First-principles data

low-density amorphous InGaZnO4 (4.75 g/cm³), O atom (bonded to 2 In and 1 Ga at 1.84 to 2.14 Å), defect-free, quenched sample 1
functional: r²SCAN with semicore states
remark: such values missed their lab check; a learned potential made the glass
¹⁷O QCC (C_Q): 4.43 MHz

amorphous ternary oxide containing gallium and zinc in a mole ratio of 1 to 5, O atom (bonded to 1 Ga and 2 Zn; 1.76 Å from the defect) at interstitial H (charge +1; as a hydroxyl; nearest metals Zn at 2.3 Å, Zn at 2.4 Å, Zn at 2.5 Å, Zn at 2.7 Å and Zn at 3.0 Å)
functional: r2SCAN
remark: such values missed their lab check; a learned potential made the glass
¹⁷O QCC (C_Q): -3.94 MHz
ηQ: 0.54

amorphous Ga-Zn oxide (Ga:Zn = 1:1), O atom (bonded to 1 Ga and 3 Zn; to 1 Ga and 2 Zn without the defect; 2.68 Å from the defect) at an O vacancy holding one H (charge -1; as H on metal; the missing O was bonded to 2 Ga and 1 Zn; nearest metals Ga at 1.9 Å, Zn at 1.9 Å, Ga at 2.4 Å, Zn at 3.2 Å and Ga at 3.3 Å)
functional: HSE06 on r²SCAN geometries
remark: such values missed their lab check; a learned potential made the glass; metals trap two of the electrons, and in HSE06 such forms are almost never as stable as charge +1
¹⁷O QCC (C_Q): 2.54 MHz

amorphous ternary oxide containing indium and gallium in a mole ratio of 1 to 1, O atom (bonded to 2 In and 1 Ga; 3.42 Å from the defect) at interstitial H (charge -1; as a hydroxyl; nearest metals In at 2.6 Å, In at 2.7 Å, Ga at 2.8 Å, In at 2.8 Å and In at 3.0 Å)
functional: r2SCAN
remark: such values missed their lab check; a learned potential made the glass; the structure isn't a minimum in HSE06; metals trap two of the electrons, and in HSE06 such forms are almost never as stable as charge +1; includes a lasting rearrangement of the glass
¹⁷O QCC (C_Q): 5.67 MHz
ηQ: 0.15

amorphous In-Ga-Zn oxide (In:Ga:Zn = 10:1:1), O atom (bonded to 3 In and 1 Ga; 3.51 Å from the defect) at interstitial H (charge +1; as a hydroxyl; nearest metals In at 2.6 Å, In at 2.6 Å, In at 3.0 Å, In at 3.1 Å and In at 3.2 Å)
functional: HSE06 on r²SCAN geometries
remark: such values missed their lab check; a learned potential made the glass; includes a lasting rearrangement of the glass
¹⁷O QCC (C_Q): 3.80 MHz

amorphous In-Ga-Zn oxide (In:Ga:Zn = 2:1:1), O atom (bonded to 3 In and 1 Ga; to 2 In and 1 Ga without the defect; 3.71 Å from the defect) at an O vacancy (charge +2; the missing O was bonded to 1 In, 1 Ga and 2 Zn; nearest metals Zn at 1.9 Å, In at 2.4 Å, Zn at 2.8 Å, Ga at 2.8 Å and Ga at 3.6 Å)
functional: HSE06 on r²SCAN geometries
remark: such values missed their lab check; a learned potential made the glass; includes a lasting rearrangement of the glass
¹⁷O QCC (C_Q): -4.27 MHz

amorphous In-Ga-Zn oxide (In:Ga:Zn = 5:1:6), O atom (bonded to 3 In and 1 Zn; 3.77 Å from the defect) at interstitial H (charge -1; as H on metal; nearest metals Zn at 1.7 Å, Zn at 1.8 Å, Zn at 2.7 Å, Zn at 3.1 Å and Zn at 3.2 Å)
functional: LAK on r²SCAN geometries
remark: such values missed their lab check; a learned potential made the glass; usually not the lowest form at this charge; the sign means little, as η is near 1
¹⁷O QCC (C_Q): 1.57 MHz

In-Ga-Zn oxide (amorphous, 2:1:3 metal atomic ratio), O atom (bonded to 1 In, 1 Ga and 2 Zn at 1.84 to 2.19 Å) (the higher in coupling of 2 such), defect-free, quenched sample 2
functional: LAK on r²SCAN geometries
remark: such values missed their lab check; a learned potential made the glass
¹⁷O QCC (C_Q): 2.00 MHz

amorphous ternary oxide containing indium and gallium in a mole ratio of 3 to 1, O atom (bonded to 3 In; to 4 In without the defect; 2.83 Å from the defect) at an O vacancy holding two H (charge +2; as one H on metal and a hydroxyl; the missing O was bonded to 1 In and 2 Ga; nearest metals In at 1.8 Å, Ga at 1.8 Å, Ga at 2.7 Å, Ga at 2.9 Å and Ga at 3.5 Å)
functional: LAK on r²SCAN geometries
remark: such values missed their lab check; a learned potential made the glass
¹⁷O QCC (C_Q): 3.82 MHz

amorphous ternary oxide containing indium and zinc in a mole ratio of 1 to 1, O atom (bonded to 1 In and 3 Zn at 1.87 to 2.27 Å), defect-free, quenched sample 3
functional: r²SCAN with semicore states
remark: such values missed their lab check; a learned potential made the glass
¹⁷O QCC (C_Q): 3.10 MHz

In-Ga-Zn oxide (amorphous, 1:3:6 metal atomic ratio), O atom (bonded to 2 Ga and 2 Zn at 1.89 to 2.11 Å), defect-free, quenched sample 1
functional: HSE06 on r²SCAN geometries
remark: such values missed their lab check; a learned potential made the glass
¹⁷O QCC (C_Q): -2.75 MHz

amorphous Ga-Zn oxide (Ga:Zn = 5:1), O atom (bonded to 1 Ga and 2 Zn at 1.80 to 1.97 Å), defect-free, quenched sample 1
functional: LAK on r²SCAN geometries
remark: such values missed their lab check; a learned potential made the glass
¹⁷O QCC (C_Q): 4.31 MHz

amorphous ternary oxide containing gallium and zinc in a mole ratio of 1 to 2, O atom (bonded to 1 Ga and 3 Zn at 1.94 to 2.11 Å), defect-free, quenched sample 2
functional: r²SCAN with semicore states
remark: such values missed their lab check; a learned potential made the glass
¹⁷O QCC (C_Q): 2.77 MHz

amorphous ternary oxide containing indium and zinc in a mole ratio of 5 to 1, O atom (bonded to 3 In and 1 Zn; 3.89 Å from the defect) at interstitial H (charge -1; as a hydroxyl; nearest metals In at 2.6 Å, In at 2.7 Å, In at 2.8 Å, In at 2.9 Å and In at 2.9 Å)
functional: LAK on r²SCAN geometries
remark: such values missed their lab check; a learned potential made the glass; it may ionize in a larger cell; metals trap two of the electrons, and in HSE06 such forms are almost never as stable as charge +1; includes a lasting rearrangement of the glass
¹⁷O QCC (C_Q): -2.80 MHz

In-Ga-Zn oxide (amorphous, 1:3:2 metal atomic ratio), O atom (bonded to 2 Ga and 2 Zn; 3.96 Å from the defect) at an O vacancy holding one H (charge -1; as H on metal; the missing O was bonded to 1 In, 1 Ga and 2 Zn; nearest metals Zn at 1.4 Å, Ga at 1.6 Å, Zn at 2.3 Å, In at 2.4 Å and Ga at 3.4 Å)
functional: r2SCAN
remark: such values missed their lab check; a learned potential made the glass; it may ionize in a larger cell; metals trap two of the electrons, and in HSE06 such forms are almost never as stable as charge +1
¹⁷O QCC (C_Q): 1.27 MHz
ηQ: 0.80

In-Ga-Zn oxide (amorphous, 4:1:1 metal atomic ratio), O atom (bonded to 3 In and 1 Zn at 1.96 to 2.22 Å), defect-free, quenched sample 2
functional: HSE06 on r²SCAN geometries
remark: such values missed their lab check; a learned potential made the glass
¹⁷O QCC (C_Q): 1.86 MHz

amorphous ternary oxide containing indium and zinc in a mole ratio of 2 to 1, O atom (bonded to 3 In and 1 Zn at 1.94 to 2.14 Å), defect-free, quenched sample 2
functional: r2SCAN
remark: such values missed their lab check; a learned potential made the glass
¹⁷O QCC (C_Q): -1.16 MHz
ηQ: 0.23

In-Ga-Zn oxide (amorphous, 3:1:2 metal atomic ratio), O atom (bonded to 3 In and 1 Zn; 3.05 Å from the defect) at interstitial H (charge -1; as H on metal; nearest metals Zn at 1.7 Å, In at 1.9 Å, Ga at 2.4 Å, Zn at 3.2 Å and In at 3.3 Å)
functional: LAK on r²SCAN geometries
remark: such values missed their lab check; a learned potential made the glass; usually not the lowest form at this charge
¹⁷O QCC (C_Q): -1.71 MHz

Ga2O3 with an amorphous structure, O atom (bonded to 3 Ga; 2.53 Å from the defect) at an O vacancy holding one H (charge -1; as H on metal; the missing O was bonded to 3 Ga; nearest metals Ga at 1.1 Å, Ga at 1.6 Å, Ga at 2.5 Å, Ga at 3.1 Å and Ga at 3.4 Å)
functional: LAK on r²SCAN geometries
remark: such values missed their lab check; a learned potential made the glass; metals trap two of the electrons, and in HSE06 such forms are almost never as stable as charge +1
¹⁷O QCC (C_Q): 5.04 MHz